{"formula": "gas-phase reaction CuI2 → CuI + I", "xc": "a collision-limit estimate on CCSD(T)//PBE0-D3(BJ)", "remark": "not checked against measurements; spin-orbit coupling is treated only roughly; a large T1 diagnostic; the program warned about an electronic state", "log10 of an upper bound on the high-pressure rate constant in s⁻¹ at 200 °C": 0.4, "log10 of an upper bound on the high-pressure rate constant in s⁻¹ at 300 °C": 3.2, "log10 of an upper bound on the high-pressure rate constant in s⁻¹ at 400 °C": 5.1}
{"formula": "diamond cubic Si", "sg": "Fd-3m", "case": "interstitial Au, charge +1", "xc": "r²SCAN + T-matrix", "remark": "not checked against measurements; rough, as an atom is too loosely held to be harmonic", "ν_res for phonon scattering [THz]": 0.89}
{"formula": "single lithium adatom on suspended monolayer WSe₂ (1H polytype) without defects", "xc": "RPBE on r²SCAN+rVV10 geometries", "remark": "not checked against measurements", "penetration barrier through the sheet from the landing site [eV]": 2.90}
{"formula": "free pair of neutral vanadium and tantalum atoms", "case": "lowest electronic state found, relative to the separate atoms", "xc": "scalar-relativistic CCSD(T)", "remark": "not checked against measurements; lacks spin-orbit coupling, which matters here; less sure, as one determinant describes the pair poorly", "interaction energy ΔE_int at 1.5 Å [eV]": 5.040, "interaction energy ΔE_int at 1.8 Å [eV]": -1.605, "interaction energy ΔE_int at 2 Å [eV]": -1.961}
{"formula": "CaCl⁻ formation by electron attachment to gas-phase CaCl₂ with loss of a neutral chlorine atom", "xc": "B2GP-PLYP-D3(BJ)//ωB97X-D3(BJ)", "remark": "not checked against measurements", "thermochemical threshold E_th(0 K) [eV]": 3.65}
{"formula": "amorphous In-Ga-Zn-O (In:Ga:Zn = 1:2:1)", "case": "O atom (bonded to 2 In and 2 Zn; 3.80 Å from the defect) at interstitial H (charge -1; as a hydroxyl; nearest metals Ga at 2.5 Å, Ga at 2.6 Å, Ga at 2.6 Å, Ga at 2.6 Å and In at 2.6 Å)", "xc": "r²SCAN", "remark": "not checked against measurements; a learned potential made the glass; metals trap two of the electrons, and in HSE06 such forms are almost never as stable as charge +1; without the cell's charged background, about 0.2 eV higher per unit of positive charge; with the core hole its sign may differ", "O 1s binding energy shift without final-state effects, relative to the O average in the defect-free film [eV]": 0.03, "change in the atom's initial-state O 1s binding energy on introducing the defect [eV]": -0.18}
{"formula": "surface reaction between Zn(C2H5)* and RuCl4* giving Zn(C2H5)Cl* and RuCl3* on ruthenium (0001)", "xc": "RPBE//rev-vdW-DF2", "remark": "DFT didn't follow the whole path; a reactant or product has no intact minimum", "reaction barrier referenced to the separately adsorbed reactants [eV]": 2.44}
{"formula": "F-terminated bixbyite Y₂O₃(111) (3.1 F nm⁻²)", "case": "reaction Y* + 3 F* + CH4(g) → Y vacancy + YF2(CH3)(g) + HF(g) at a top Y atom (originally bonded to 3 O and 3 F), 1.94 nm² cell", "xc": "ωB97M-V//r²SCAN+rVV10", "remark": "r2SCAN+rVV10 missed its lab check on which materials etch", "energy of the overall reaction per atom removed [eV]": 11.71}
{"formula": "clean Mo(110)", "case": "C atom (bonded to 2 H, O and C) of intact adsorbed BuOH, coverage 0.89 per nm²", "xc": "r²SCAN+rVV10", "bond length d(C-H) [Å]": 1.09, "bond length d(C-O) [Å]": 1.45, "bond length d(C-C) [Å]": 1.51, "vertical distance above the highest heavy atom of the adsorbate-free surface [Å]": 3.4}
{"formula": "loss of one H atom from adsorbed AlHCl₂ to the Rh(111) surface, leaving AlCl₂* and H*", "xc": "rev-vdW-DF2", "remark": "this method missed its lab check", "barrier height from the adsorbed reactant to the transition state [eV]": 0.02, "saddle-point energy with respect to the gaseous reactant [eV]": -2.84}
{"formula": "Ta3N5", "sg": "Cmcm", "case": "Cr on Ta's site, on the 8f site with 6 N neighbours at a mean 2.09 Å", "xc": "HSE", "shortest Cr–N bond length, q = +1 [Å]": 1.60, "displacement of Cr from the lattice site in charge state +1 [Å]": 0.23, "shortest Cr–N bond length, q = 0 [Å]": 1.60, "displacement of Cr from the lattice site in charge state 0 [Å]": 0.17, "shortest Cr–N bond length, q = -1 [Å]": 1.88, "displacement of Cr from the lattice site in charge state -1 [Å]": 0.10}
{"formula": "InGaZnO₄", "sg": "P2/m", "case": "tungsten-for-gallium substitution, with its cations ordered, in its lowest form at each charge", "xc": "HSE", "remark": "not checked against measurements", "relaxation volume in charge state +2 with the Fermi level at the valence band maximum [Å3]": 11.5, "defect relaxation volume in charge state +2 at E_F = E_CBM [Å3]": 18.9}
{"formula": "the reaction C2H4* → CH2CH* + H* on Co/Si-terminated CoSi2(110)", "xc": "harmonic transition-state theory on optB88-vdW//rev-vdW-DF2", "remark": "the same calculation in rev-vdW-DF2 missed its lab check on barriers", "lg(k_fwd/s⁻¹) at 200 °C": 0.1, "lg(k_fwd/s⁻¹) at 300 °C": 2.3, "lg(k_fwd/s⁻¹) at 400 °C": 3.9, "log10(k_rev/s⁻¹) at 300 °C, per site at unit coverages": 5.1, "log10 of the reaction probability per incident gas molecule at 300 °C": -2.2}
{"formula": "alpha-quartz SiO₂", "sg": "P3₂21", "case": "complex formed by the oxygen self-interstitial and an arsenic-for-silicon substitution, charge 0, spin 1/2, about C1 symmetry, nucleus: O with 1 As at 1.72 Å, part of the defect and with the most spin", "xc": "PBEsol on HSE06 geometries", "¹⁷O hyperfine coupling (A_xx + A_yy + A_zz)/3 [MHz]": -14.8, "A_dip(¹⁷O) (A∥ = A_iso + 2A_dip) [MHz]": -110, "eQV_zz/h at the ¹⁷O nucleus [MHz]": 9.99, "atomic spin population (Voronoi partitioning) [electrons]": 0.714}
{"formula": "β-phase Si₃N₄ (0001) surface with areal densities of 6.0 NH₂/nm² and 6.0 NH/nm²", "case": "band of the antisymmetric N-H stretch of NH2 bonded to Si (2 modes per cell) at the reacting site after the step N-H* + Hf(NMe2)4 → N-Hf(NMe2)3* + HNMe2, 1.5 nm² cell", "xc": "rev-vdW-DF2", "remark": "not checked against measurements; the product may have lower forms", "IR intensity per cell with the field normal to the surface [km/mol]": 1.0}
{"formula": "CN adlayer on the Al/Rh-terminated RhAl(110) surface", "case": "1.01 nm² cell", "xc": "rev-vdW-DF2", "remark": "not checked against measurements; at best metastable in rev-vdW-DF2; lies above a mixture of thinner and denser layers in rev-vdW-DF2; may be far too high, as forms that rebuild the surface were set aside", "average formation energy per adsorbate at a coverage of 12.9 nm⁻², relative to gas-phase CH₄, NH₃ and H₂ [eV]": 3.47}
{"formula": "etch reaction of GeH₂(GeH₃)-GeH₃ with N(CH₃)₄⁺/OH⁻ (germanium cluster model, Ge-Ge bond breaking, aqueous)", "case": "3 further explicit waters, etchant at 1 mol/L, its parts already together, direct path with no adduct", "xc": "PBE0-D3(BJ)/SMD//B3LYP-D4", "remark": "this method missed its lab check; the change with temperature is unreliable; ωB97M-V's barriers for Ge and SiGe are far above those from measured etch rates", "log10 of the per-bond transition state theory rate in s⁻¹ at 80 °C with 1 M preformed etchant complex": -2.9}
{"formula": "lone chromium atom on a free-standing one-layer 1H-MoSe₂ membrane with one vacant Se column (two Se atoms missing)", "xc": "HSE06+rVV10 on r²SCAN+rVV10 geometries", "remark": "not checked against measurements; assumes that the spin changes freely", "penetration barrier through the sheet from the landing site [eV]": 3.00}
{"formula": "NiCl₂(101̄4) slab", "case": "reaction Ni(dmae)* + Cl* → Ni vacancy + NiCl(dmae)(g) (dmae = 2-dimethylaminoethoxide) at a top Ni atom (originally bonded to 5 Cl), 1.44 nm² cell", "xc": "r²SCAN+rVV10", "remark": "not checked against measurements", "E_des of the etch product [eV]": 3.76}
{"formula": "gas-phase reaction SeH(NH2) → Se + NH3", "xc": "PBE0-D3(BJ)", "remark": "not checked against measurements", "ΔH_rxn at 298 K [kJ/mol]": 109.1, "entropy change of the reaction at 298 K and 1 bar [J/(mol K)]": 110}
{"formula": "gaseous GaCl3(PH3)", "case": "name: trichloro(phosphine)gallium", "xc": "PBE0-D3(BJ)//ωB97X-D3(BJ)", "remark": "not checked against measurements; DFT may falsely share the charge between the ion's pieces", "IE_ad (cation made up of loosely associated fragments) [eV]": 9.66}
{"formula": "reaction NH* → H* + N* on Si-terminated ZrSi2(021) (axes c < a < b)", "xc": "harmonic transition-state theory on rev-vdW-DF2", "remark": "this method missed its lab check on barriers", "lg(k_fwd/s⁻¹) at 200 °C": -0.4, "lg(k_fwd/s⁻¹) at 300 °C": 2.0, "lg(k_fwd/s⁻¹) at 400 °C": 3.7, "log10(k_rev/s⁻¹) at 300 °C, per site at unit coverages": 1.6}
{"formula": "5-layer stack of BN in Ab Bc Ab Bc Cb stacking", "case": "sites lettered from the bottom, anions in capitals", "xc": "rev-vdW-DF2 with spin-orbit coupling", "remark": "not checked against measurements", "atom-averaged electrostatic potential of layer 2 minus that of layer 1 (counting from the bottom) [mV]": 157.2, "atom-averaged electrostatic potential of layer 3 minus that of layer 2 (counting from the bottom) [mV]": -129.0, "atom-averaged electrostatic potential of layer 4 minus that of layer 3 (counting from the bottom) [mV]": 132.8, "atom-averaged electrostatic potential of layer 5 minus that of layer 4 (counting from the bottom) [mV]": -24.3}
{"formula": "gas-phase dissociation ZnEt(nBu)⁺ → ZnEt + nBu⁺ (rearranged)", "xc": "ωB97M-V//ωB97X-D3(BJ)", "remark": "not checked against measurements", "E_diss at 0 K [eV]": 1.75}